Task: estimate the r2SCAN on HSE06 geometries result for a substitutional carbon impurity at the oxygen site neighboring a substitutional nitrogen impurity at the oxygen site in o-hafnium oxide (Pca2$_1$) (charge 0, spin 1/2, on the O site with 4 Hf at a mean 2.18 Å and the O site with 4 Hf at a mean 2.18 Å, about C1 symmetry, nucleus: Hf with 6 O at 2.07 to 2.22 Å and 1 C at 2.37 Å, 2.37 Å from the atom with the most spin) (remark: the electron may be partly the host's own).
Answer: Voronoi spin population of the atom 0.060 electrons

Task: estimate the r2SCAN on HSE06 geometries result for a carbon antisite on the silicon site neighboring a substitutional fluorine impurity at the carbon site in 4H-silicon carbide (P6$_3$mc) (4H polytype, charge 0, spin 1/2, on the hexagonal site of Si and the quasi-cubic site of C, about Cs symmetry, nucleus: C with 3 C at 1.57 Å, part of the defect and with the most spin).
Answer: Voronoi spin population of the atom 0.606 electrons